Relaxed structures from a DFT study of these cases:
- a Si vacancy with added 2 H near the interface of HfO2/SiO2 on Si(001)
- a Si vacancy near the interface of HfO2/SiO2 on Si(001)

They can include metastable forms and reference structures, such as a clean host or a free molecule. Learned potentials proposed many of the starting structures, and made any amorphous part.

A periodic cell (H6Hf33O130Si121, charge -2, net moment 1 μB), relaxed in HSE06:
290
Lattice="10.8885 0 0 0 10.8885 0 1.0762 -0.3654 37.9438" pbc="T T T"
O 2.847 2.718 0.124
O 8.314 8.102 0.181
Si 4.024 3.84 0.297
Si 9.456 9.255 0.274
Si 1.595 1.72 0.431
Si 2 7.05 0.387
Si 4.096 9.381 0.44
Si 7.196 6.97 0.508
Si 7.502 1.789 0.594
Si 9.165 3.56 0.633
Si 0.234 8.139 1.55
Si 2.819 0.045 1.629
Si 8.476 0.004 1.721
Si 5.661 2.772 1.657
Si 3.018 5.454 1.72
Si 8.295 5.379 1.805
Si 5.627 8.187 1.753
Si 0.098 2.75 1.858
Si 4.262 1.377 2.983
Si 9.773 6.788 3.002
Si 1.515 9.526 3.005
Si 1.551 4.15 3.074
Si 4.332 6.793 3.132
Si 7.027 9.564 3.058
Si 9.776 1.282 3.198
Si 6.907 4.097 3.159
Si 5.623 0.029 4.381
Si 2.918 2.733 4.377
Si 8.331 2.696 4.424
Si 0.201 5.482 4.438
Si 2.9 8.184 4.378
Si 8.395 8.156 4.375
Si 5.63 5.457 4.534
Si 0.246 10.827 4.499
Si 4.27 9.546 5.747
Si 1.598 1.367 5.786
Si 6.974 1.359 5.785
Si 4.237 4.074 5.804
Si 9.711 4.082 5.76
Si 1.554 6.843 5.776
Si 7.044 6.822 5.803
Si 9.72 9.493 5.803
Si 8.352 -0.006 7.123
Si 5.624 2.723 7.138
Si 11.069 2.712 7.11
Si 2.892 5.47 7.126
Si 5.652 8.201 7.107
Si 2.945 0.015 7.157
Si 8.377 5.432 7.162
Si 11.082 8.154 7.163
Si 4.316 1.362 8.529
Si 9.691 1.373 8.491
Si 1.518 4.107 8.456
Si 6.998 4.057 8.506
Si 4.276 6.839 8.455
Si 9.725 6.802 8.532
Si 1.555 9.531 8.497
Si 6.999 9.546 8.5
Si 11.044 -0.017 9.832
Si 2.908 2.775 9.783
Si 5.64 5.482 9.796
Si 5.721 0.042 9.896
Si 8.262 2.631 9.902
Si 11.067 5.424 9.877
Si 2.937 8.186 9.854
Si 8.353 8.183 9.871
Si 1.574 1.362 11.08
Si 4.217 4.203 11.13
Si 9.649 4.045 11.17
Si 1.544 6.831 11.202
Si 6.971 6.814 11.207
Si 4.341 9.551 11.187
Si 9.68 9.55 11.275
Si 6.861 1.424 11.415
H 5.053 3.311 11.969
Si 3.02 0.127 12.441
Si 11.061 2.654 12.414
Si 8.331 5.447 12.548
Si 2.936 5.534 12.572
Si 5.678 8.191 12.615
Si 11.086 8.181 12.579
Si 8.282 -0.006 12.661
H 6.176 3.175 13.569
Si 1.583 3.995 13.685
Si 1.684 9.602 13.71
Si 4.484 1.367 13.804
Si 9.787 1.312 13.904
Si 9.727 6.78 13.918
Si 4.258 6.901 14.017
Si 7.113 4.196 14.135
Si 7.001 9.5 14.139
Si 2.734 2.424 14.987
Si 11.001 5.163 15.037
Si 0.589 0.186 15.128
Si 8.815 2.985 15.206
Si 3.289 8.755 15.182
Si 5.049 10.409 15.176
Si 5.881 5.817 15.325
Si 8.245 7.873 15.437
O 1.588 1.395 15.575
O 9.966 4.052 15.727
O 7.015 6.879 15.828
H 0.889 5.84 16.103
O 3.095 3.281 16.355
O 8.252 2.187 16.532
H 5.338 -0.113 16.598
O 11.235 10.265 16.554
O 5.122 5.438 16.728
O 2.507 8.639 16.671
O 8.952 8.111 16.931
Si 1.315 9.367 17.501
Si 2.618 3.36 17.883
O 6.514 3.57 17.88
Si 7.895 2.736 17.996
O 10.078 5.933 17.988
O 1.105 3.981 18.062
Si 5.326 4.643 18.095
Si 9.824 7.523 18.16
O 11.252 8.269 18.226
O 2.683 1.893 18.544
O 9.244 3.501 18.522
O 3.849 4.175 18.599
Si 10.541 4.505 18.61
O 1.991 10.249 18.693
O 7.474 1.542 18.985
O 5.935 5.552 19.301
Si 2.083 0.759 19.492
O 9.045 7.75 19.613
O 0.582 1.269 19.883
O 6.68 10.094 19.973
Si 7.548 0.565 20.244
O 10.748 4.744 20.197
O 9.139 0.263 20.445
Si 6.376 5.183 20.805
O 2.941 0.612 20.857
Si 10.407 1.038 21.041
O 7.821 4.548 21.112
Si 9.209 7.985 21.203
Hf 6.005 8.8 21.271
O 5.278 4.159 21.456
O 6.36 6.656 21.508
O 7.092 1.213 21.645
O 10.351 8.952 21.63
O 3.255 5.774 21.68
Hf 9.733 4.477 21.788
O 10.045 2.42 21.89
O 4.16 8.245 21.894
O 7.852 8.545 22.016
O 9.33 6.578 22.066
O 2.841 3.17 22.182
Si 3.886 4.381 22.203
O 1.563 7.72 22.154
O 11.055 0.29 22.329
Si 3.023 7.205 22.376
O 5.447 10.248 22.57
Hf 3.133 1.055 22.763
O 11.273 4.813 23.148
Hf 0.704 9.252 23.127
Hf 7.577 6.63 23.308
O 2.603 9.977 23.277
Hf 6.589 0.852 23.521
O 4.899 1.939 23.557
O 1.583 1.833 23.725
O 6.465 5.015 23.835
Hf 10.436 1.56 23.936
O 3.841 4.608 23.86
O 8.409 1.998 24.006
O 8.851 4.878 23.951
O 3.349 7.222 24.048
O 5.884 7.61 24.051
Hf 4.452 9.204 24.117
Hf 1.84 3.841 24.177
Hf 10.419 6.048 24.718
O 11.459 7.846 24.66
O 10.641 10.63 24.732
O 8.718 7.451 24.773
O 6.215 10.161 24.898
Hf 7.499 3.619 25.014
Hf 5.042 5.932 24.996
O 3.713 0.344 25.07
O 10.999 3.074 25.26
O 6.57 1.69 25.524
O 1.369 5.5 25.451
Hf 4.526 2.202 25.685
O 2.703 3.025 25.903
O 5.583 4.023 25.948
Hf 2.152 7.33 26.01
O 3.705 8.782 26.022
O 6.692 6.288 26.337
O 3.748 6.038 26.512
O 8.605 9.785 26.518
O 9.786 6.016 26.599
Hf 6.808 -0.227 26.755
Hf 8.297 7.6 26.773
Hf 10.524 10.441 26.785
O 1.458 0.785 26.865
O 7.984 3.769 26.912
O 1.279 9.135 26.873
Hf 3.027 10.483 26.905
O 9.931 1.469 27.052
Hf 0.935 2.721 27.158
O 4.703 0.924 27.348
O 6.516 8.832 27.568
Hf 6.507 4.933 27.897
O 9.973 7.952 28.014
O 1.936 6.914 28.067
O 7.262 1.156 28.185
O 10.383 3.929 28.201
O 2.233 3.801 28.325
Hf 8.87 2.513 28.38
O 4.897 3.721 28.495
Hf 3.38 5.48 28.497
O 8.026 6.186 28.545
Hf 9.957 5.875 28.736
O 5.214 6.421 28.848
O 2.77 9.729 28.878
O 10.619 10.341 28.869
Hf 0.83 8.524 28.974
Hf 5.588 1.899 29.19
O 0.916 1.882 29.364
O 7.293 3.479 29.409
Hf 5.766 8.353 29.39
O 5.402 10.505 29.648
O 3.723 1.524 29.892
O 11.059 6.949 30.106
Hf 2.351 2.987 30.204
O 9.264 1.882 30.267
O 2.885 5.122 30.379
O 7.372 8.228 30.381
Hf 3.607 10.385 30.525
Hf 10.888 0.497 30.582
O 9.54 4.652 30.764
O 4.416 8.504 30.901
O 0.895 9.368 30.884
O 5.849 2.505 31.242
Hf 7.922 3.252 31.399
O 1.939 0.855 31.602
O 1.062 3.693 31.67
Si 7.713 8.416 31.945
Si 10.581 4.5 31.979
O 3.51 3.399 32.06
O 7.069 4.932 32.09
Hf 11.161 7.873 32.146
O 9.172 7.852 32.19
O 9.876 0.109 32.277
O 2.399 7.223 32.258
O 7.469 9.96 32.328
Si 4.826 2.604 32.513
Hf 2.515 5.196 32.465
O 7.814 1.714 32.625
O 11.243 5.82 32.612
O 3.204 9.848 32.699
O 6.512 7.598 32.764
Si 8.411 0.259 32.933
O 4.242 1.122 32.863
O 4.734 5.965 32.948
Si 2.733 0.481 32.994
Hf 4.055 7.964 32.966
O 9.779 3.599 33.093
Si 6.382 5.948 33.105
O 5.424 3.304 33.854
O 11.17 8.72 33.933
O 1.912 0.786 34.309
O 2.447 5.224 34.419
O 7.187 5.844 34.514
O 8.262 0.079 34.551
Si 9.987 3.439 34.758
O 3.416 7.634 34.814
O 11.511 2.881 35.09
O 9.255 7.457 35.241
O 3.481 2.521 35.322
O 8.79 2.505 35.258
O 9.624 4.91 35.301
Si 5.105 2.786 35.389
Si 2.446 6.471 35.449
Si 10.744 8.14 35.373
O 6.199 1.567 35.512
Si 1.952 1.943 35.462
Si 8.477 6.061 35.496
Si 7.811 1.245 35.578
O 11.823 6.988 35.708
O 5.426 3.788 36.626
O 10.797 9.211 36.612
O 1.868 1.242 36.91
O 2.862 5.909 36.907
O 7.847 6.001 36.982
O 8.149 0.792 37.072
H 10.701 3.601 37.232
H 5.816 9.588 37.168
O 4.09 7.887 37.891

A periodic cell (H6Hf33O130Si121, charge -2), relaxed in HSE06:
290
Lattice="10.8885 0 0 0 10.8885 0 1.0762 -0.3654 37.9438" pbc="T T T"
O 2.858 2.713 0.114
O 8.325 8.097 0.171
Si 4.034 3.837 0.294
Si 9.465 9.253 0.272
Si 1.604 1.717 0.429
Si 2.009 7.046 0.385
Si 4.105 9.377 0.431
Si 7.206 6.967 0.506
Si 7.513 1.786 0.588
Si 9.178 3.56 0.623
Si 0.245 8.138 1.549
Si 2.833 0.041 1.626
Si 8.486 0.002 1.72
Si 5.673 2.767 1.654
Si 3.029 5.451 1.718
Si 8.309 5.376 1.801
Si 5.637 8.186 1.75
Si 0.109 2.751 1.856
Si 4.278 1.371 2.981
Si 9.787 6.785 3.002
Si 1.529 9.523 3.005
Si 1.564 4.148 3.074
Si 4.346 6.79 3.131
Si 7.037 9.561 3.058
Si 9.788 1.28 3.196
Si 6.923 4.092 3.156
Si 5.636 0.024 4.389
Si 2.937 2.731 4.376
Si 8.345 2.694 4.433
Si 0.215 5.481 4.442
Si 2.915 8.181 4.385
Si 8.407 8.154 4.378
Si 5.646 5.453 4.536
Si 0.26 10.827 4.502
Si 1.621 1.365 5.783
Si 6.986 1.356 5.793
Si 4.251 4.074 5.809
Si 9.727 4.081 5.766
Si 1.567 6.842 5.783
Si 7.057 6.819 5.806
Si 4.285 9.541 5.758
Si 9.733 9.492 5.804
Si 8.369 -0.01 7.13
Si 0.208 2.712 7.105
Si 5.635 2.724 7.147
Si 2.908 5.471 7.137
Si 5.668 8.194 7.121
Si 2.962 0.016 7.165
Si 8.387 5.43 7.168
Si 0.207 8.154 7.17
Si 4.335 1.358 8.542
Si 9.727 1.37 8.478
Si 7.018 4.047 8.514
Si 1.533 4.107 8.465
Si 4.294 6.83 8.477
Si 9.736 6.801 8.537
Si 1.573 9.529 8.505
Si 7.007 9.55 8.509
Si 11.059 -0.022 9.838
Si 2.92 2.773 9.793
Si 5.652 5.459 9.819
Si 5.765 0.07 9.913
Si 8.293 2.604 9.883
Si 11.08 5.428 9.884
Si 2.959 8.196 9.869
Si 8.363 8.183 9.874
Si 1.582 1.363 11.09
Si 9.652 4.041 11.157
Si 4.211 4.197 11.162
Si 1.545 6.849 11.208
Si 6.976 6.817 11.21
Si 4.362 9.58 11.193
Si 9.679 9.558 11.281
Si 6.854 1.514 11.421
H 4.978 3.296 12.056
Si 11.059 2.656 12.415
Si 3.038 0.149 12.461
Si 8.329 5.44 12.54
Si 8.261 0.021 12.624
Si 2.922 5.543 12.574
Si 5.678 8.198 12.616
Si 11.084 8.196 12.585
H 6.129 3.161 13.604
Si 1.575 3.997 13.692
Si 1.685 9.623 13.713
Si 9.768 1.311 13.892
Si 4.459 1.404 13.856
Si 9.718 6.785 13.912
Si 4.251 6.906 14.014
Si 7.096 4.192 14.116
Si 6.993 9.524 14.127
Si 2.694 2.412 15.01
Si 10.986 5.166 15.033
Si 0.565 0.197 15.129
Si 8.801 2.993 15.19
Si 3.285 8.759 15.18
Si 5.038 10.419 15.185
Si 5.881 5.821 15.313
Si 8.231 7.888 15.424
O 1.516 1.427 15.624
O 9.948 4.059 15.73
O 7.002 6.894 15.824
H 0.87 5.841 16.106
O 3.072 3.292 16.364
O 8.232 2.201 16.523
O 11.208 10.249 16.545
H 5.342 -0.145 16.617
O 5.128 5.431 16.722
O 2.493 8.632 16.67
O 8.935 8.121 16.929
Si 1.298 9.361 17.486
Si 2.601 3.376 17.887
O 6.488 3.551 17.915
Si 7.881 2.735 17.988
O 10.052 5.939 17.992
O 1.087 3.989 18.071
Si 5.311 4.644 18.091
Si 9.807 7.532 18.151
O 11.238 8.271 18.232
O 9.223 3.505 18.528
O 2.671 1.913 18.562
O 3.83 4.195 18.605
Si 10.519 4.51 18.599
O 1.973 10.255 18.676
O 7.49 1.525 18.975
O 5.925 5.559 19.298
Si 2.061 0.76 19.473
O 9.033 7.757 19.616
O 11.446 1.264 19.873
O 6.669 10.094 19.978
Si 7.536 0.566 20.242
O 10.73 4.749 20.193
O 9.12 0.253 20.482
O 2.914 0.604 20.847
Si 6.362 5.181 20.797
Si 10.398 1.034 21.041
O 7.808 4.553 21.124
Si 9.198 7.985 21.203
Hf 5.996 8.791 21.261
O 5.266 4.156 21.452
O 6.342 6.652 21.511
O 7.06 1.226 21.635
O 3.243 5.776 21.675
O 10.331 8.955 21.651
Hf 9.724 4.475 21.777
O 10.04 2.417 21.895
O 4.153 8.245 21.912
O 7.836 8.537 22.018
O 9.324 6.577 22.07
O 2.826 3.17 22.176
Si 3.873 4.381 22.192
O 1.555 7.723 22.154
O 11.068 0.294 22.326
Si 3.011 7.202 22.376
O 5.438 10.244 22.567
Hf 3.111 1.051 22.738
O 11.265 4.811 23.147
Hf 0.697 9.254 23.128
Hf 7.568 6.619 23.299
O 2.6 9.978 23.283
Hf 6.569 0.852 23.507
O 4.87 1.927 23.561
O 1.581 1.834 23.729
O 6.458 5.003 23.835
Hf 10.432 1.56 23.93
O 3.83 4.606 23.852
O 8.4 1.987 24.005
O 8.843 4.872 23.955
O 3.337 7.215 24.05
O 5.875 7.598 24.058
Hf 4.449 9.193 24.11
Hf 1.833 3.841 24.172
Hf 10.411 6.046 24.711
O 11.452 7.845 24.662
O 10.632 10.63 24.729
O 8.707 7.442 24.772
O 6.214 10.158 24.89
Hf 7.497 3.613 25.012
Hf 5.035 5.921 24.993
O 3.709 0.334 25.088
O 10.995 3.068 25.259
O 6.561 1.683 25.517
O 1.36 5.496 25.45
Hf 4.524 2.189 25.692
O 2.705 3.018 25.894
O 5.578 4.011 25.944
Hf 2.148 7.324 26.005
O 3.701 8.778 26.02
O 6.685 6.278 26.34
O 3.742 6.029 26.509
O 8.605 9.774 26.515
O 9.777 6.009 26.596
Hf 6.824 -0.232 26.743
Hf 8.294 7.583 26.768
Hf 10.526 10.437 26.781
O 1.455 0.778 26.861
O 7.978 3.76 26.912
O 1.277 9.129 26.872
Hf 3.021 10.474 26.909
O 9.926 1.461 27.05
Hf 0.933 2.716 27.154
O 4.688 0.915 27.352
O 6.494 8.843 27.561
Hf 6.503 4.922 27.897
O 9.968 7.941 28.014
O 1.936 6.909 28.064
O 7.255 1.149 28.178
O 10.381 3.922 28.196
O 2.232 3.795 28.319
Hf 8.868 2.507 28.38
O 4.899 3.698 28.486
Hf 3.373 5.476 28.494
O 8.021 6.177 28.544
Hf 9.953 5.867 28.737
O 5.21 6.412 28.846
O 2.772 9.721 28.879
O 10.617 10.334 28.865
Hf 0.826 8.516 28.974
Hf 5.588 1.887 29.201
O 0.916 1.876 29.36
O 7.293 3.471 29.41
Hf 5.76 8.348 29.388
O 5.401 10.503 29.657
O 3.72 1.517 29.895
O 11.06 6.939 30.102
Hf 2.35 2.981 30.202
O 9.264 1.874 30.264
O 2.886 5.112 30.375
O 7.369 8.223 30.372
Hf 3.603 10.379 30.529
Hf 10.887 0.489 30.58
O 9.541 4.647 30.756
O 4.413 8.497 30.897
O 0.894 9.36 30.88
O 5.847 2.498 31.242
Hf 7.924 3.246 31.402
O 1.935 0.846 31.602
O 1.06 3.687 31.665
Si 7.713 8.408 31.938
Si 10.58 4.495 31.973
O 3.508 3.391 32.058
O 7.069 4.926 32.086
Hf 11.161 7.867 32.147
O 9.172 7.844 32.179
O 9.876 0.1 32.272
O 2.4 7.215 32.254
O 7.47 9.951 32.321
Si 4.824 2.597 32.514
Hf 2.515 5.189 32.466
O 7.813 1.704 32.618
O 11.243 5.814 32.609
O 3.201 9.84 32.697
O 6.511 7.59 32.756
Si 8.411 0.25 32.93
O 4.24 1.113 32.857
O 4.735 5.958 32.946
Si 2.731 0.473 32.995
Hf 4.055 7.956 32.967
O 9.774 3.593 33.083
Si 6.383 5.942 33.103
O 5.426 3.297 33.85
O 11.171 8.715 33.928
O 1.912 0.778 34.31
O 2.448 5.219 34.416
O 8.261 0.07 34.546
O 7.188 5.841 34.51
Si 9.987 3.433 34.751
O 3.415 7.627 34.81
O 11.512 2.876 35.077
O 8.789 2.499 35.245
O 9.257 7.453 35.232
O 3.482 2.516 35.312
O 9.625 4.906 35.289
Si 5.107 2.78 35.388
Si 2.446 6.464 35.449
Si 10.745 8.136 35.371
O 6.201 1.559 35.507
Si 1.954 1.94 35.459
Si 8.48 6.057 35.493
Si 7.813 1.238 35.574
O 11.823 6.982 35.7
O 5.432 3.785 36.619
O 10.803 9.209 36.606
O 1.871 1.243 36.908
O 2.865 5.904 36.904
O 7.854 5.997 36.978
O 8.16 0.788 37.064
H 10.713 3.596 37.219
H 5.823 9.58 37.156
O 4.101 7.881 37.881

A periodic cell (H6Hf33O130Si121, charge +2), relaxed in HSE06:
290
Lattice="10.8885 0 0 0 10.8885 0 1.0762 -0.3654 37.9438" pbc="T T T"
O 2.852 2.731 0.202
Si 9.465 9.268 0.245
Si 4.034 3.848 0.272
Si 2.008 7.052 0.345
O 8.313 8.128 0.257
Si 1.589 1.73 0.408
Si 4.106 9.4 0.406
Si 7.198 6.976 0.482
Si 7.514 1.805 0.551
Si 9.18 3.582 0.604
Si 0.245 8.146 1.526
Si 2.827 0.057 1.607
Si 5.677 2.782 1.645
Si 8.49 0.024 1.698
Si 3.03 5.466 1.701
Si 5.631 8.2 1.73
Si 0.097 2.764 1.847
Si 8.304 5.388 1.791
Si 4.268 1.38 2.962
Si 1.561 4.164 3.045
Si 9.787 6.799 2.977
Si 1.525 9.531 2.979
Si 7.037 9.578 3.022
Si 6.925 4.107 3.147
Si 4.337 6.809 3.107
Si 9.78 1.297 3.179
Si 2.926 2.745 4.35
Si 8.406 8.174 4.344
Si 5.631 0.026 4.361
Si 8.344 2.708 4.417
Si 0.213 5.492 4.418
Si 2.905 8.189 4.362
Si 5.638 5.476 4.515
Si 0.254 10.836 4.475
Si 9.729 4.098 5.744
Si 4.273 9.545 5.732
Si 1.604 1.374 5.76
Si 6.98 1.362 5.753
Si 4.245 4.086 5.77
Si 1.561 6.85 5.761
Si 7.065 6.84 5.775
Si 9.735 9.499 5.777
Si 2.942 0.014 7.131
Si 8.357 0.006 7.09
Si 0.203 2.728 7.093
Si 5.633 2.733 7.094
Si 2.905 5.466 7.107
Si 8.398 5.46 7.135
Si 5.658 8.195 7.101
Si 11.09 8.161 7.148
Si 6.994 4.078 8.442
Si 4.317 1.385 8.469
Si 9.723 1.351 8.452
Si 1.532 4.131 8.452
Si 4.267 6.827 8.453
Si 9.74 6.811 8.521
Si 1.565 9.533 8.481
Si 7.045 9.532 8.469
Si 5.631 -0.012 9.833
Si 11.057 -0.016 9.818
Si 2.91 2.732 9.783
Si 8.367 2.76 9.825
Si 5.716 5.493 9.816
Si 2.941 8.18 9.841
Si 11.085 5.438 9.869
Si 8.366 8.182 9.867
Si 7.25 1.106 11.047
Si 4.046 4.396 10.959
Si 1.547 1.366 11.093
Si 9.694 4.1 11.215
Si 1.556 6.835 11.188
Si 7.005 6.843 11.242
Si 4.338 9.504 11.208
Si 9.707 9.54 11.247
Si 2.942 0.043 12.403
Si 11.056 2.655 12.435
Si 2.935 5.549 12.643
Si 8.38 5.508 12.585
Si 5.678 8.183 12.643
Si 11.098 8.174 12.6
Si 8.336 -0.053 12.767
H 5.323 1.841 13.177
H 6.252 3.39 13.194
Si 1.535 4.027 13.706
Si 1.664 9.576 13.754
Si 9.802 1.336 13.946
Si 4.247 1.177 13.972
Si 9.751 6.827 13.963
Si 7.104 4.228 14.082
Si 4.268 6.918 14.061
Si 6.983 9.46 14.187
Si 2.654 2.521 15.067
Si 10.973 5.188 15.093
Si 0.571 0.166 15.171
Si 8.752 2.975 15.222
Si 3.255 8.728 15.25
Si 5.068 10.322 15.307
Si 5.861 5.79 15.359
O 1.595 1.375 15.535
Si 8.258 7.862 15.501
O 9.891 4.076 15.659
O 7.038 6.83 15.779
H 0.889 5.815 16.158
O 3.035 3.341 16.396
O 8.186 2.187 16.517
O 11.225 10.247 16.562
H 5.351 -0.125 16.699
O 5.099 5.43 16.732
O 2.463 8.61 16.69
O 8.935 8.12 16.957
Si 1.291 9.362 17.568
O 6.474 3.568 17.823
Si 7.85 2.734 18.022
Si 2.574 3.392 17.963
O 10.047 5.933 17.96
O 1.06 4.004 18.061
Si 5.314 4.65 18.138
Si 9.792 7.513 18.225
O 11.223 8.262 18.241
O 2.651 1.9 18.536
O 9.215 3.506 18.461
O 3.824 4.207 18.616
Si 10.495 4.519 18.656
O 2 10.274 18.679
O 7.419 1.537 18.976
O 5.956 5.56 19.294
Si 2.074 0.774 19.535
O 9.002 7.747 19.628
O 0.565 1.263 19.881
O 6.656 10.09 19.967
O 10.704 4.766 20.212
Si 7.521 0.558 20.258
O 9.123 0.288 20.398
Si 6.386 5.203 20.826
O 2.949 0.614 20.862
Si 10.379 1.045 21.049
O 7.823 4.537 21.075
Si 9.191 8.004 21.233
Hf 5.989 8.824 21.319
O 5.272 4.182 21.438
O 6.385 6.683 21.497
O 7.08 1.211 21.649
O 10.368 8.958 21.576
O 3.244 5.778 21.666
Hf 9.706 4.48 21.847
O 4.145 8.244 21.845
O 10.03 2.434 21.876
O 7.855 8.588 22.044
O 9.306 6.592 22.068
O 1.554 7.724 22.142
O 2.854 3.166 22.174
Si 3.882 4.392 22.203
O 11.013 0.289 22.331
Si 3.015 7.212 22.364
O 5.393 10.29 22.585
Hf 3.146 1.057 22.794
O 11.275 4.824 23.147
Hf 0.694 9.25 23.122
Hf 7.574 6.666 23.34
O 2.585 9.979 23.273
Hf 6.577 0.866 23.545
O 4.894 1.966 23.585
O 1.577 1.835 23.711
O 6.468 5.038 23.823
O 3.834 4.628 23.853
O 8.852 4.885 23.937
Hf 10.431 1.558 23.954
O 8.402 2.009 24
O 3.349 7.242 24.035
O 5.873 7.64 24.034
Hf 4.431 9.222 24.139
Hf 1.839 3.847 24.18
Hf 10.422 6.05 24.735
O 11.459 7.845 24.653
O 10.637 10.63 24.733
O 8.729 7.461 24.787
O 6.213 10.174 24.9
Hf 7.493 3.63 25.017
Hf 5.037 5.943 24.99
O 3.705 0.352 25.058
O 11.001 3.083 25.256
O 6.575 1.697 25.536
O 1.373 5.502 25.455
Hf 4.536 2.213 25.718
O 2.708 3.022 25.89
O 5.579 4.03 25.926
Hf 2.15 7.335 26.01
O 3.702 8.794 26.029
O 6.694 6.287 26.324
O 3.749 6.048 26.507
O 8.605 9.783 26.522
O 9.783 6.009 26.608
Hf 6.822 -0.233 26.764
Hf 8.297 7.599 26.788
Hf 10.522 10.447 26.788
O 1.451 0.792 26.858
O 7.979 3.77 26.912
O 1.273 9.137 26.87
Hf 3.011 10.49 26.913
O 9.924 1.475 27.041
Hf 0.928 2.728 27.16
O 4.684 0.912 27.348
O 6.509 8.831 27.566
Hf 6.504 4.935 27.896
O 9.97 7.945 28.023
O 1.931 6.912 28.064
O 7.254 1.151 28.188
O 10.379 3.927 28.207
O 2.237 3.796 28.321
Hf 8.865 2.512 28.379
O 4.903 3.687 28.46
Hf 3.37 5.483 28.488
O 8.019 6.187 28.547
Hf 9.951 5.871 28.745
O 5.21 6.408 28.846
O 2.765 9.727 28.869
O 10.616 10.341 28.868
Hf 0.827 8.525 28.971
Hf 5.588 1.893 29.199
O 0.915 1.88 29.364
O 7.289 3.478 29.411
Hf 5.768 8.344 29.393
O 5.393 10.488 29.642
O 3.726 1.517 29.908
O 11.058 6.952 30.117
Hf 2.351 2.981 30.201
O 9.256 1.88 30.272
O 2.889 5.12 30.376
O 7.376 8.228 30.384
Hf 3.599 10.374 30.518
Hf 10.885 0.497 30.579
O 9.536 4.651 30.771
O 4.412 8.492 30.902
O 0.907 9.371 30.88
O 5.855 2.492 31.249
Hf 7.923 3.247 31.394
O 1.939 0.859 31.611
O 1.066 3.699 31.669
Si 7.713 8.423 31.947
Si 10.585 4.504 31.976
O 3.513 3.402 32.062
O 7.074 4.925 32.103
Hf 11.159 7.871 32.123
O 9.172 7.864 32.213
O 9.881 0.103 32.281
O 2.4 7.225 32.263
O 7.462 9.966 32.333
Hf 2.518 5.2 32.447
Si 4.826 2.603 32.509
O 11.243 5.823 32.619
O 7.824 1.726 32.656
O 3.214 9.851 32.705
O 6.511 7.6 32.767
Si 8.415 0.259 32.926
O 4.242 1.137 32.906
Si 2.738 0.482 32.994
O 4.734 5.964 32.957
Hf 4.062 7.967 32.95
O 9.793 3.599 33.103
Si 6.381 5.952 33.098
O 5.424 3.311 33.855
O 11.198 8.707 33.936
O 1.92 0.787 34.321
O 2.433 5.215 34.421
O 7.189 5.85 34.52
O 8.274 0.073 34.556
Si 9.994 3.442 34.747
O 3.425 7.635 34.827
O 11.513 2.888 35.125
O 8.81 2.51 35.296
O 9.632 4.906 35.323
O 9.269 7.459 35.278
Si 1.955 1.951 35.447
O 3.489 2.523 35.375
Si 5.111 2.785 35.368
Si 2.452 6.471 35.423
Si 10.765 8.132 35.357
O 6.208 1.577 35.536
Si 8.486 6.059 35.473
Si 7.82 1.249 35.552
O 11.843 7.002 35.77
O 5.431 3.785 36.631
O 10.795 9.219 36.611
O 1.864 1.254 36.92
O 2.884 5.897 36.899
O 7.859 6.004 36.982
O 8.142 0.789 37.07
H 5.833 9.61 37.147
H 10.756 3.658 37.235
O 4.094 7.904 37.91
